Calculated properties

formula & method & remark & reaction enthalpy at 298 K [eV] \\
\hline
reaction 4 MoOCl3(g) + 8 HCOOH(g) → Mo(s) + 3 MoCl4(g) + 8 CO2(g) + 4 H2(g) + 4 H2O(g) & ωB97M(2) with measured sublimation enthalpies & the same calculation in ωB97M-V missed its lab check & -1.31 \\